Calculated properties

| formula | symmetry | system | functional | shortest Cr–S separation, defect charge +1 [angstrom] | off-centre displacement of the Cr atom at charge +1 [angstrom] | shortest Cr–S separation, defect charge 0 [angstrom] | off-centre displacement of the Cr atom at charge 0 [angstrom] | shortest Cr–S separation, defect charge -1 [angstrom] | off-centre displacement of the Cr atom at charge -1 [angstrom] |
|---|---|---|---|---|---|---|---|---|---|
| zinc-blende ZnS | F-43m | Cr on Zn's site | DD-RSH-CAM | 2.30 | 0.11 | 2.38 | 0.02 | 2.43 | 0.01 |
| ordered ZnSe0.25S0.75 | P-43m, cubic | chromium-for-zinc substitution (CrZn), ordered alloy | DD-RSH-CAM | 2.30 | 0.15 | 2.40 | 0.11 | 2.43 | 0.21 |